First-principles data

According to DFT-PBE, bromine at the selenium position in a sheet of VSe$_2$ (doped with 12.5% bromine) (remark: doubtful) has a work function of 5.03 eV.
According to DFT-PBEsol, the (001) surface of Mg4Sb2O in I4/mmm (14.4 Å film) has a work function of 4.28 eV.